PBE0 predicts that ordered Mg₀.₂₅Zn₀.₇₅O (Pm3̄m) (remark: doubtful: it includes the strain energy of another functional's geometry) has a MgO–ZnO mixing energy (Fm3̄m endmembers as reference) of -3.155 meV atom⁻¹.
WC gives ordered Mg₀.₅Zn₀.₅O (P4/mmm) a MgO–ZnO mixing energy (Fm3̄m endmembers as reference) of -14.04 meV atom⁻¹.